formula	space group	system	method	magnetic-ion character at the poorer band edge in DMFT, set to 0 if gapless or if a wide band determines the gap [%]
monoclinic intermetallic Ti3Mn5Al	C2/m	double counting: fixed, bands: pbesol, kelvin: 600	PBEsol+DMFT at 600 K with a fixed double counting	0.00